Relaxed structures from a DFT study of these cases:
- tetrakis(dimethylamido)hafnium adsorbed on hydroxylated rutile SnO2(110), with 4.7 terminal OH and 4.7 bridging OH per nm²
- the reaction O-H* + Hf(NMe2)4 → O-Hf(NMe2)3* + HNMe2 (Hf(NMe2)4 = tetrakis(dimethylamido)hafnium) on hydroxylated rutile SnO2(110), with 4.7 terminal OH and 4.7 bridging OH per nm²

They can include metastable forms and reference structures, such as a clean host or a free molecule. Learned potentials proposed many of the starting structures, and made any amorphous part.

A slab (C8H48HfN4O108Sn48), relaxed in r2SCAN+rVV10 with the first 90 atoms held:
217
Lattice="11.7086 0 0 4.0184 10.9974 0 0 0 37.5" pbc="T T F"
H 0.828 0.143 6.003
H 3.453 1.976 6.006
H 6.062 3.806 6
H 8.692 5.643 6.003
H 11.317 7.475 6.007
H 13.927 9.304 6.001
O 2.922 1.295 6.444
O 5.537 3.125 6.444
O 8.164 4.962 6.444
O 10.786 6.794 6.445
O 13.402 8.622 6.445
O 4.319 10.459 6.444
H 6.565 1.755 6.693
H 9.187 3.588 6.692
H 11.807 5.422 6.694
H 2.718 7.256 6.695
H 5.341 9.089 6.694
H 7.963 10.921 6.693
O 7.095 1.01 7.107
O 9.716 2.843 7.107
O 12.337 4.676 7.109
O 3.249 6.51 7.108
O 5.871 8.343 7.108
O 8.492 10.176 7.108
O 9.669 0.12 8.24
O 12.29 1.953 8.241
O 3.202 3.786 8.242
O 5.824 5.618 8.24
O 8.445 7.452 8.241
O 11.066 9.284 8.242
Sn 2.659 1.777 8.392
Sn 5.279 3.61 8.392
Sn 7.901 5.443 8.391
Sn 10.522 7.275 8.392
Sn 13.143 9.109 8.392
Sn 4.056 10.942 8.392
Sn 8.5 1.793 8.464
Sn 11.122 3.626 8.466
Sn 2.034 5.459 8.466
Sn 4.655 7.292 8.465
Sn 7.277 9.125 8.466
Sn 9.898 10.958 8.466
O 4.719 1.633 8.638
O 7.339 3.466 8.635
O 9.961 5.299 8.638
O 12.582 7.132 8.638
O 3.494 8.965 8.635
O 6.116 10.798 8.637
O 7.262 0.776 9.745
O 9.883 2.609 9.745
O 12.504 4.442 9.746
O 3.417 6.274 9.746
O 6.038 8.107 9.745
O 8.659 9.94 9.746
O 11.658 0.071 10.449
O 5.192 3.738 10.449
O 7.813 5.57 10.449
O 2.571 1.904 10.45
O 10.434 7.403 10.45
O 13.056 9.236 10.45
Sn 1.314 0.911 11.747
O 5.114 1.058 11.712
Sn 3.936 2.744 11.747
O 7.735 2.891 11.712
Sn 6.556 4.577 11.747
O 10.356 4.724 11.713
Sn 9.178 6.41 11.747
O 12.977 6.557 11.713
Sn 11.799 8.243 11.747
O 3.89 8.39 11.713
Sn 14.42 10.076 11.748
O 6.511 10.223 11.714
Sn 7.173 0.904 11.802
Sn 9.794 2.737 11.802
Sn 12.415 4.57 11.802
Sn 3.328 6.403 11.802
Sn 5.949 8.236 11.802
Sn 8.57 10.069 11.802
O 9.226 0.759 11.857
O 11.847 2.592 11.857
O 2.76 4.425 11.858
O 5.381 6.258 11.858
O 8.002 8.091 11.858
O 10.623 9.924 11.857
O 2.657 1.782 13.054
O 5.278 3.615 13.054
O 7.899 5.448 13.054
O 10.52 7.28 13.054
O 13.141 9.114 13.054
O 4.054 10.947 13.054
O 7.119 0.982 13.845
O 9.74 2.816 13.844
O 12.374 4.637 13.847
O 8.512 10.142 13.847
O 3.285 6.469 13.852
O 5.904 8.298 13.853
O 9.642 0.171 15.028
O 5.797 5.663 15.049
O 11.036 9.331 15.03
Sn 5.843 0.011 15.148
Sn 11.688 0.015 15.109
Sn 2.604 1.851 15.096
O 12.257 1.995 15.057
Sn 5.23 3.684 15.098
Sn 11.087 3.682 15.142
O 3.176 3.831 15.053
Sn 7.851 5.52 15.096
Sn 10.477 7.356 15.104
O 8.42 7.499 15.062
Sn 13.094 9.184 15.094
O 4.664 1.7 15.194
Sn 8.466 1.846 15.152
O 7.288 3.533 15.192
O 9.91 5.369 15.195
Sn 13.716 5.517 15.159
O 12.533 7.192 15.175
Sn 4.619 7.342 15.164
O 3.448 9.027 15.178
Sn 7.235 9.176 15.161
O 6.057 10.862 15.192
O 7.208 0.853 16.447
O 9.83 2.699 16.446
O 12.45 4.524 16.444
O 8.601 10.02 16.445
O 3.364 6.362 16.479
O 5.973 8.18 16.471
O 2.509 1.974 17.149
O 13.024 9.295 17.115
O 11.587 0.104 17.175
O 5.141 3.822 17.156
O 7.762 5.65 17.153
O 10.427 7.477 17.166
O 6.454 10.283 18.236
O 5.065 1.129 18.268
O 7.678 2.955 18.273
O 10.32 4.792 18.279
O 12.951 6.609 18.331
Sn 1.266 0.949 18.423
Sn 3.901 2.785 18.419
Sn 6.53 4.626 18.429
Sn 9.161 6.472 18.414
O 3.841 8.419 18.401
Sn 7.131 0.965 18.505
Sn 9.742 2.818 18.501
Sn 12.372 4.632 18.485
Sn 5.906 8.307 18.534
Sn 11.8 8.325 18.467
Sn 8.51 10.149 18.498
Sn 14.346 10.105 18.485
O 9.202 0.836 18.645
O 2.738 4.451 18.642
Sn 3.279 6.468 18.559
O 10.561 9.975 18.639
O 11.821 2.635 18.663
O 5.356 6.293 18.733
O 7.981 8.129 18.651
O 13.103 9.16 19.733
O 2.684 1.733 19.779
O 5.314 3.568 19.792
O 7.963 5.395 19.77
O 10.54 7.244 19.802
O 4.092 10.916 19.812
H 3.218 0.981 20.184
H 5.845 2.816 20.192
H 8.497 4.644 20.177
H 11.065 6.496 20.195
H 4.647 10.177 20.205
O 6.857 1.433 20.467
O 9.48 3.285 20.463
O 12.163 5.109 20.461
O 5.751 8.892 20.466
O 8.215 10.601 20.456
H 2.176 5.878 20.71
O 2.967 6.462 20.65
H 7.569 9.959 20.798
H 6.283 0.767 20.872
H 8.911 2.614 20.868
H 11.702 4.404 20.937
H 5.454 8.212 21.117
H 13.515 8.594 21.229
H 5.609 5.415 21.542
H 3.711 4.104 21.575
H 6.998 6.492 21.661
H 2.137 3.353 21.834
H 11.437 8.949 22.06
H 13.204 10.664 22.134
C 6.139 6.095 22.213
C 2.986 3.829 22.343
H 11.879 7.248 22.293
N 13.515 8.575 22.275
H 14.895 10.165 22.271
C 12.105 8.272 22.6
C 13.884 9.962 22.627
N 5.263 7.169 22.663
Hf 3.23 6.883 22.814
H 6.815 8.573 22.948
H 3.452 3.066 22.986
N 2.567 4.983 23.118
H 6.53 5.51 23.059
C 5.996 8.102 23.508
H 12.396 4.173 23.64
H 11.926 8.361 23.67
H 13.854 10.113 23.703
H 5.338 8.892 23.876
C 13.297 4.595 24.113
H 6.44 7.596 24.376
H 12.993 5.453 24.715
H 1.984 3.822 24.789
N 2.968 7.478 24.769
H 4.503 6.018 24.956
H 13.16 8.899 25.117
C 3.859 6.651 25.577
C 13.864 8.27 25.656
H 3.293 5.979 26.24
H 4.516 7.268 26.206
H 13.279 7.636 26.342
H 14.478 8.93 26.289

A slab (C8H48HfN4O108Sn48), relaxed in r2SCAN+rVV10 with the first 90 atoms held:
217
Lattice="11.7086 0 0 4.0184 10.9974 0 0 0 37.5" pbc="T T F"
H 0.828 0.143 6.003
H 3.453 1.976 6.006
H 6.062 3.806 6
H 8.692 5.643 6.003
H 11.317 7.475 6.007
H 13.927 9.304 6.001
O 2.922 1.295 6.444
O 5.537 3.125 6.444
O 8.164 4.962 6.444
O 10.786 6.794 6.445
O 13.402 8.622 6.445
O 4.319 10.459 6.444
H 6.565 1.755 6.693
H 9.187 3.588 6.692
H 11.807 5.422 6.694
H 2.718 7.256 6.695
H 5.341 9.089 6.694
H 7.963 10.921 6.693
O 7.095 1.01 7.107
O 9.716 2.843 7.107
O 12.337 4.676 7.109
O 3.249 6.51 7.108
O 5.871 8.343 7.108
O 8.492 10.176 7.108
O 9.669 0.12 8.24
O 12.29 1.953 8.241
O 3.202 3.786 8.242
O 5.824 5.618 8.24
O 8.445 7.452 8.241
O 11.066 9.284 8.242
Sn 2.659 1.777 8.392
Sn 5.279 3.61 8.392
Sn 7.901 5.443 8.391
Sn 10.522 7.275 8.392
Sn 13.143 9.109 8.392
Sn 4.056 10.942 8.392
Sn 8.5 1.793 8.464
Sn 11.122 3.626 8.466
Sn 2.034 5.459 8.466
Sn 4.655 7.292 8.465
Sn 7.277 9.125 8.466
Sn 9.898 10.958 8.466
O 4.719 1.633 8.638
O 7.339 3.466 8.635
O 9.961 5.299 8.638
O 12.582 7.132 8.638
O 3.494 8.965 8.635
O 6.116 10.798 8.637
O 7.262 0.776 9.745
O 9.883 2.609 9.745
O 12.504 4.442 9.746
O 3.417 6.274 9.746
O 6.038 8.107 9.745
O 8.659 9.94 9.746
O 11.658 0.071 10.449
O 5.192 3.738 10.449
O 7.813 5.57 10.449
O 2.571 1.904 10.45
O 10.434 7.403 10.45
O 13.056 9.236 10.45
Sn 1.314 0.911 11.747
O 5.114 1.058 11.712
Sn 3.936 2.744 11.747
O 7.735 2.891 11.712
Sn 6.556 4.577 11.747
O 10.356 4.724 11.713
Sn 9.178 6.41 11.747
O 12.977 6.557 11.713
Sn 11.799 8.243 11.747
O 3.89 8.39 11.713
Sn 14.42 10.076 11.748
O 6.511 10.223 11.714
Sn 7.173 0.904 11.802
Sn 9.794 2.737 11.802
Sn 12.415 4.57 11.802
Sn 3.328 6.403 11.802
Sn 5.949 8.236 11.802
Sn 8.57 10.069 11.802
O 9.226 0.759 11.857
O 11.847 2.592 11.857
O 2.76 4.425 11.858
O 5.381 6.258 11.858
O 8.002 8.091 11.858
O 10.623 9.924 11.857
O 2.657 1.782 13.054
O 5.278 3.615 13.054
O 7.899 5.448 13.054
O 10.52 7.28 13.054
O 13.141 9.114 13.054
O 4.054 10.947 13.054
O 7.128 0.963 13.849
O 9.754 2.8 13.848
O 12.363 4.645 13.853
O 3.276 6.476 13.853
O 5.901 8.309 13.851
O 8.529 10.126 13.852
O 3.168 3.83 15.041
Sn 11.702 0.019 15.093
O 9.644 0.163 15.064
Sn 8.467 1.843 15.141
Sn 2.617 1.854 15.11
O 12.271 2.003 15.073
Sn 5.228 3.68 15.092
Sn 11.089 3.68 15.149
Sn 7.846 5.511 15.104
O 5.797 5.665 15.051
Sn 10.471 7.344 15.098
O 8.417 7.492 15.079
Sn 13.094 9.179 15.099
O 11.04 9.324 15.068
Sn 5.846 0.009 15.154
O 4.67 1.689 15.177
O 7.293 3.525 15.18
O 9.906 5.36 15.199
Sn 13.707 5.508 15.156
O 12.529 7.194 15.204
Sn 4.621 7.342 15.156
O 3.443 9.029 15.199
Sn 7.245 9.181 15.156
O 6.071 10.869 15.197
O 9.819 2.699 16.45
O 7.207 0.865 16.457
O 12.428 4.537 16.472
O 3.353 6.346 16.461
O 5.98 8.204 16.451
O 8.608 10.032 16.469
O 11.634 0.14 17.147
O 5.148 3.77 17.12
O 2.575 1.982 17.19
O 7.763 5.587 17.177
O 10.396 7.436 17.169
O 13.006 9.293 17.167
O 3.824 8.439 18.277
O 6.486 10.289 18.293
Sn 1.306 0.966 18.422
O 5.119 1.114 18.404
O 7.704 2.929 18.384
O 10.283 4.763 18.358
Sn 9.12 6.452 18.431
O 12.937 6.62 18.363
Sn 11.765 8.276 18.44
Sn 14.407 10.113 18.413
Sn 7.157 0.952 18.504
Sn 3.946 2.817 18.511
Sn 9.748 2.779 18.489
Sn 6.473 4.6 18.456
Sn 12.35 4.634 18.526
Sn 3.299 6.449 18.516
Sn 5.898 8.317 18.499
Sn 8.537 10.135 18.526
O 9.232 0.787 18.621
O 5.373 6.332 18.6
O 11.807 2.618 18.676
O 2.686 4.464 18.702
O 7.976 8.129 18.668
O 10.611 9.945 18.655
O 2.676 1.738 19.833
O 5.242 3.701 19.752
O 7.901 5.431 19.825
O 10.522 7.24 19.812
O 13.154 9.106 19.815
O 4.115 10.881 19.759
H 3.199 0.996 20.243
H 8.405 4.684 20.216
H 11.019 6.488 20.234
H 4.654 10.127 20.16
H 13.648 8.412 20.302
O 11.893 4.946 20.499
O 3.178 6.889 20.502
O 5.607 8.77 20.46
O 8.31 10.57 20.5
O 7.238 1.061 20.576
O 9.403 3.092 20.553
H 4.975 8.118 20.806
H 6.445 0.609 20.903
H 10.22 3.503 20.892
H 7.783 9.879 20.926
H 12.688 5.076 21.029
H 3.358 6.11 21.038
H 6.118 3.339 21.214
H 0.506 1.088 21.711
H 11.267 9.937 22.025
H 15.14 9.947 22.006
N 6.329 3.225 22.22
H 5.124 1.475 22.288
Hf 8.434 1.885 22.256
H 11.44 2.553 22.341
H 9.1 5.096 22.296
H 6.973 5.235 22.258
N 10.238 0.823 22.403
H 4.232 2.998 22.433
C 11.525 1.473 22.475
H 13.456 9.883 22.549
C 5.156 2.477 22.712
H 5.278 5.006 22.701
C 14.398 10.412 22.675
C 6.286 4.58 22.789
C 10.981 10.19 23.048
H 9.884 10.111 23.119
C 9.457 4.763 23.271
H 10.541 4.965 23.308
N 7.423 0.514 23.422
H 12.004 1.301 23.453
N 9.189 3.363 23.492
H 11.4 9.417 23.71
H 14.758 10.233 23.702
H 5.198 2.393 23.798
H 6.565 4.551 23.843
H 8.988 5.409 24.029
C 7.107 0.78 24.809
C 9.765 2.941 24.756
H 10.833 3.205 24.812
H 9.689 1.859 24.884
H 6.042 0.596 25.018
H 7.322 1.818 25.073
H 7.682 0.132 25.49
H 9.267 3.421 25.612

A slab (C8H48HfN4O108Sn48), relaxed in r2SCAN+rVV10 with the first 90 atoms held:
217
Lattice="11.7086 0 0 4.0184 10.9974 0 0 0 37.5" pbc="T T F"
H 0.828 0.143 6.003
H 3.453 1.976 6.006
H 6.062 3.806 6
H 8.692 5.643 6.003
H 11.317 7.475 6.007
H 13.927 9.304 6.001
O 2.922 1.295 6.444
O 5.537 3.125 6.444
O 8.164 4.962 6.444
O 10.786 6.794 6.445
O 13.402 8.622 6.445
O 4.319 10.459 6.444
H 6.565 1.755 6.693
H 9.187 3.588 6.692
H 11.807 5.422 6.694
H 2.718 7.256 6.695
H 5.341 9.089 6.694
H 7.963 10.921 6.693
O 7.095 1.01 7.107
O 9.716 2.843 7.107
O 12.337 4.676 7.109
O 3.249 6.51 7.108
O 5.871 8.343 7.108
O 8.492 10.176 7.108
O 9.669 0.12 8.24
O 12.29 1.953 8.241
O 3.202 3.786 8.242
O 5.824 5.618 8.24
O 8.445 7.452 8.241
O 11.066 9.284 8.242
Sn 2.659 1.777 8.392
Sn 5.279 3.61 8.392
Sn 7.901 5.443 8.391
Sn 10.522 7.275 8.392
Sn 13.143 9.109 8.392
Sn 4.056 10.942 8.392
Sn 8.5 1.793 8.464
Sn 11.122 3.626 8.466
Sn 2.034 5.459 8.466
Sn 4.655 7.292 8.465
Sn 7.277 9.125 8.466
Sn 9.898 10.958 8.466
O 4.719 1.633 8.638
O 7.339 3.466 8.635
O 9.961 5.299 8.638
O 12.582 7.132 8.638
O 3.494 8.965 8.635
O 6.116 10.798 8.637
O 7.262 0.776 9.745
O 9.883 2.609 9.745
O 12.504 4.442 9.746
O 3.417 6.274 9.746
O 6.038 8.107 9.745
O 8.659 9.94 9.746
O 11.658 0.071 10.449
O 5.192 3.738 10.449
O 7.813 5.57 10.449
O 2.571 1.904 10.45
O 10.434 7.403 10.45
O 13.056 9.236 10.45
Sn 1.314 0.911 11.747
O 5.114 1.058 11.712
Sn 3.936 2.744 11.747
O 7.735 2.891 11.712
Sn 6.556 4.577 11.747
O 10.356 4.724 11.713
Sn 9.178 6.41 11.747
O 12.977 6.557 11.713
Sn 11.799 8.243 11.747
O 3.89 8.39 11.713
Sn 14.42 10.076 11.748
O 6.511 10.223 11.714
Sn 7.173 0.904 11.802
Sn 9.794 2.737 11.802
Sn 12.415 4.57 11.802
Sn 3.328 6.403 11.802
Sn 5.949 8.236 11.802
Sn 8.57 10.069 11.802
O 9.226 0.759 11.857
O 11.847 2.592 11.857
O 2.76 4.425 11.858
O 5.381 6.258 11.858
O 8.002 8.091 11.858
O 10.623 9.924 11.857
O 2.657 1.782 13.054
O 5.278 3.615 13.054
O 7.899 5.448 13.054
O 10.52 7.28 13.054
O 13.141 9.114 13.054
O 4.054 10.947 13.054
O 7.124 0.98 13.857
O 9.745 2.809 13.861
O 12.364 4.638 13.857
O 3.279 6.475 13.856
O 5.897 8.306 13.855
O 8.521 10.143 13.855
Sn 11.693 0.018 15.098
O 9.641 0.166 15.06
Sn 2.607 1.851 15.094
O 12.26 1.997 15.075
Sn 5.231 3.684 15.097
O 3.179 3.829 15.073
Sn 7.85 5.516 15.093
O 5.797 5.662 15.067
Sn 10.472 7.352 15.091
O 8.416 7.497 15.068
Sn 7.239 9.177 15.15
Sn 13.094 9.184 15.096
O 11.04 9.334 15.062
Sn 5.85 0.018 15.151
O 4.668 1.699 15.217
Sn 8.466 1.845 15.157
O 7.287 3.529 15.22
Sn 11.083 3.679 15.167
O 9.908 5.365 15.209
Sn 13.708 5.512 15.153
O 12.531 7.2 15.212
Sn 4.621 7.344 15.158
O 3.443 9.03 15.212
O 6.061 10.863 15.213
O 7.206 0.867 16.484
O 9.808 2.684 16.488
O 12.459 4.512 16.464
O 3.369 6.346 16.467
O 5.987 8.187 16.47
O 8.604 10.032 16.459
O 11.594 0.149 17.175
O 2.531 1.961 17.17
O 5.16 3.797 17.182
O 7.763 5.622 17.167
O 10.38 7.491 17.155
O 13.003 9.332 17.167
O 10.305 4.789 18.251
O 12.932 6.619 18.277
O 3.843 8.452 18.303
O 6.463 10.29 18.311
Sn 1.274 0.961 18.44
O 5.082 1.13 18.362
Sn 3.89 2.801 18.431
Sn 9.149 6.462 18.421
Sn 11.771 8.286 18.423
Sn 7.135 0.949 18.536
Sn 9.755 2.811 18.537
O 7.666 2.928 18.454
Sn 6.523 4.637 18.45
Sn 12.364 4.645 18.508
Sn 3.281 6.473 18.512
Sn 5.901 8.308 18.52
Sn 8.521 10.129 18.488
Sn 14.388 10.124 18.452
O 11.828 2.633 18.676
O 2.731 4.467 18.691
O 5.355 6.299 18.702
O 7.978 8.133 18.678
O 10.599 9.958 18.688
O 9.19 0.803 18.772
O 2.684 1.747 19.818
O 5.272 3.61 19.841
O 7.94 5.426 19.806
O 10.554 7.233 19.794
O 13.183 9.05 19.797
O 4.086 10.909 19.824
H 3.21 0.993 20.201
H 5.77 2.869 20.248
H 8.508 4.691 20.187
H 11.09 6.475 20.186
H 13.719 8.288 20.181
H 4.62 10.16 20.222
O 9.631 3.414 20.468
O 12.074 5.111 20.467
O 2.995 6.938 20.478
O 5.654 8.774 20.488
O 8.301 10.594 20.467
O 6.659 1.169 20.64
H 5.815 0.661 20.683
H 11.443 4.459 20.815
H 2.427 6.262 20.878
H 5.104 8.092 20.901
H 7.781 9.905 20.904
H 9.184 2.825 21.105
H 11.81 8.428 21.68
H 10.419 9.431 22.011
H 6.888 4.084 22.052
H 14.046 9.199 22.272
H 3.502 2.086 22.381
H 8.48 4.764 22.373
C 11.377 9.094 22.431
H 5.002 3.003 22.532
N 12.254 10.217 22.707
Hf 7.24 0.959 22.791
C 7.728 4.062 22.751
N 8.277 2.723 22.881
C 4.408 2.207 22.989
N 5.154 0.975 23.08
C 13.589 9.805 23.065
H 7.465 10.747 23.143
H 10.28 3.328 23.186
H 14.233 10.671 23.229
H 11.165 8.492 23.331
C 9.493 2.742 23.679
H 7.377 4.458 23.717
H 8.961 9.986 23.722
C 8.401 10.922 23.69
H 9.879 1.73 23.828
H 4.086 2.555 23.984
H 13.597 9.198 23.985
H 4.105 0.188 24.724
H 9.317 3.175 24.674
N 7.195 0.869 24.953
H 6.699 2.899 25.108
H 11.631 9.833 25.181
C 6.697 1.989 25.71
C 11.231 10.671 25.751
H 5.666 1.816 26.063
H 10.222 10.402 26.107
H 7.308 2.167 26.607
H 11.847 10.808 26.653

A slab (C6H41HfN3O108Sn48), relaxed in r2SCAN+rVV10 with the first 90 atoms held:
207
Lattice="11.7086 0 0 4.0184 10.9974 0 0 0 37.5" pbc="T T F"
H 0.828 0.143 6.003
H 3.453 1.976 6.006
H 6.062 3.806 6
H 8.692 5.643 6.003
H 11.317 7.475 6.007
H 13.927 9.304 6.001
O 2.922 1.295 6.444
O 5.537 3.125 6.444
O 8.164 4.962 6.444
O 10.786 6.794 6.445
O 13.402 8.622 6.445
O 4.319 10.459 6.444
H 6.565 1.755 6.693
H 9.187 3.588 6.692
H 11.807 5.422 6.694
H 2.718 7.256 6.695
H 5.341 9.089 6.694
H 7.963 10.921 6.693
O 7.095 1.01 7.107
O 9.716 2.843 7.107
O 12.337 4.676 7.109
O 3.249 6.51 7.108
O 5.871 8.343 7.108
O 8.492 10.176 7.108
O 9.669 0.12 8.24
O 12.29 1.953 8.241
O 3.202 3.786 8.242
O 5.824 5.618 8.24
O 8.445 7.452 8.241
O 11.066 9.284 8.242
Sn 2.659 1.777 8.392
Sn 5.279 3.61 8.392
Sn 7.901 5.443 8.391
Sn 10.522 7.275 8.392
Sn 13.143 9.109 8.392
Sn 4.056 10.942 8.392
Sn 8.5 1.793 8.464
Sn 11.122 3.626 8.466
Sn 2.034 5.459 8.466
Sn 4.655 7.292 8.465
Sn 7.277 9.125 8.466
Sn 9.898 10.958 8.466
O 4.719 1.633 8.638
O 7.339 3.466 8.635
O 9.961 5.299 8.638
O 12.582 7.132 8.638
O 3.494 8.965 8.635
O 6.116 10.798 8.637
O 7.262 0.776 9.745
O 9.883 2.609 9.745
O 12.504 4.442 9.746
O 3.417 6.274 9.746
O 6.038 8.107 9.745
O 8.659 9.94 9.746
O 11.658 0.071 10.449
O 5.192 3.738 10.449
O 7.813 5.57 10.449
O 2.571 1.904 10.45
O 10.434 7.403 10.45
O 13.056 9.236 10.45
Sn 1.314 0.911 11.747
O 5.114 1.058 11.712
Sn 3.936 2.744 11.747
O 7.735 2.891 11.712
Sn 6.556 4.577 11.747
O 10.356 4.724 11.713
Sn 9.178 6.41 11.747
O 12.977 6.557 11.713
Sn 11.799 8.243 11.747
O 3.89 8.39 11.713
Sn 14.42 10.076 11.748
O 6.511 10.223 11.714
Sn 7.173 0.904 11.802
Sn 9.794 2.737 11.802
Sn 12.415 4.57 11.802
Sn 3.328 6.403 11.802
Sn 5.949 8.236 11.802
Sn 8.57 10.069 11.802
O 9.226 0.759 11.857
O 11.847 2.592 11.857
O 2.76 4.425 11.858
O 5.381 6.258 11.858
O 8.002 8.091 11.858
O 10.623 9.924 11.857
O 2.657 1.782 13.054
O 5.278 3.615 13.054
O 7.899 5.448 13.054
O 10.52 7.28 13.054
O 13.141 9.114 13.054
O 4.054 10.947 13.054
O 9.743 2.81 13.848
O 12.361 4.64 13.846
O 3.279 6.473 13.843
O 5.903 8.308 13.847
O 7.12 0.973 13.85
O 8.525 10.14 13.853
O 9.646 0.166 15.047
O 12.261 1.996 15.046
O 5.798 5.666 15.046
O 8.419 7.496 15.045
Sn 11.697 0.017 15.103
Sn 2.605 1.847 15.101
Sn 5.227 3.685 15.094
O 3.171 3.827 15.051
Sn 7.852 5.518 15.099
Sn 13.704 5.51 15.141
Sn 4.624 7.347 15.145
Sn 10.472 7.351 15.101
Sn 13.094 9.188 15.108
O 11.039 9.33 15.061
Sn 5.842 0.013 15.166
O 4.664 1.698 15.189
Sn 8.465 1.845 15.151
O 7.287 3.532 15.193
Sn 11.086 3.676 15.154
O 9.91 5.364 15.192
O 12.531 7.2 15.196
O 3.445 9.028 15.186
Sn 7.246 9.176 15.15
O 6.064 10.858 15.194
O 12.448 4.523 16.449
O 3.362 6.349 16.43
O 7.22 0.845 16.451
O 9.832 2.682 16.454
O 5.985 8.195 16.453
O 8.591 10.014 16.468
O 5.137 3.813 17.145
O 11.625 0.133 17.166
O 2.511 1.945 17.163
O 7.768 5.654 17.157
O 10.379 7.481 17.162
O 13.03 9.321 17.174
O 5.068 1.123 18.214
O 7.685 2.954 18.251
O 10.301 4.792 18.28
O 12.928 6.625 18.264
O 3.838 8.446 18.264
Sn 3.901 2.788 18.416
Sn 6.526 4.621 18.422
Sn 9.143 6.466 18.448
Sn 11.775 8.302 18.427
O 6.453 10.257 18.398
Sn 1.269 0.954 18.467
Sn 7.121 0.98 18.504
Sn 9.742 2.81 18.508
Sn 12.36 4.65 18.503
Sn 3.276 6.461 18.465
Sn 5.89 8.29 18.505
Sn 8.528 10.142 18.53
Sn 14.417 10.141 18.478
O 2.726 4.459 18.638
O 5.35 6.285 18.612
O 9.196 0.805 18.676
O 11.821 2.648 18.662
O 7.964 8.135 18.71
O 10.604 9.965 18.657
O 2.709 1.747 19.802
O 5.305 3.575 19.78
O 7.918 5.411 19.796
O 10.56 7.255 19.797
O 13.183 9.073 19.814
O 4.104 10.926 19.83
H 3.313 1.019 20.17
H 5.838 2.826 20.189
H 8.446 4.657 20.202
H 11.095 6.51 20.204
H 13.703 8.331 20.226
O 3.069 6.886 20.433
O 8.383 10.767 20.441
O 6.831 1.45 20.452
O 9.444 3.297 20.453
O 12.121 5.147 20.457
O 5.455 8.419 20.518
H 4.774 7.73 20.676
H 6.211 0.801 20.824
H 8.915 2.611 20.884
H 11.583 4.479 20.904
H 2.562 6.187 20.87
H 12.115 2.338 21.094
H 7.77 10.287 21.054
Hf 4.781 10.179 21.714
C 12.088 2.317 22.181
H 7.002 7.947 22.204
H 11.206 2.888 22.508
N 6.706 10.015 22.525
H 13.588 10.34 22.482
H 1.269 2.853 22.554
H 13.128 8.639 22.649
H 8.466 8.838 22.631
N 12.039 0.959 22.667
N 3.496 9.018 22.745
C 7.386 8.756 22.823
H 2.877 1.054 23.047
C 13.832 9.408 22.998
H 4.385 0.127 23.124
H 3.18 6.965 23.122
H 4.868 7.487 23.197
C 3.302 0.086 23.308
C 3.843 7.787 23.424
H 7.269 8.48 23.881
C 11.873 0.952 24.109
H 13.653 9.558 24.073
H 10.922 1.422 24.401
H 7.181 10.926 24.387
H 3.759 7.896 24.515
H 4.191 10.93 24.501
H 0.968 1.513 24.61
